Computed values

PtNi3Ti3P4 in Cm by r2SCAN -> first-shell ⟨d⟩ at the P site 2.543 angstrom